Computed values

compound, space group, case, theory, result
V2Mo2C3 (vanadium molybdenum carbide), "C2/m, No. 12", "(001) surface, 15.2 Å slab", DFT-PBEsol, "near-Fermi-level density of states (DOS, window half-width ≈ 0.2 eV) 0.591 states/eV per atom"
Pt2Ni3Al5, P4/mmm, "(101) surface, 8.7 Å film", DFT-PBEsol, "near-Fermi-level density of states (DOS, window half-width ≈ 0.2 eV) 0.459 states/eV per atom"
USb, Fm-3m, "(001) surface, 15.2 Å film", DFT (LDA), "near-Fermi-level density of states (DOS, window half-width ≈ 0.2 eV) 4.186 states/eV per atom; spin polarization ratio near the Fermi energy 85.39 %; largest local magnetic moment (spin contribution) 2.230 μ_B"
intermetallic TiRh2, "Pnma, No. 62", "(010) surface, 8.2 Å slab", DFT (LDA), "near-Fermi-level density of states (DOS, window half-width ≈ 0.2 eV) 0.797 states/eV per atom"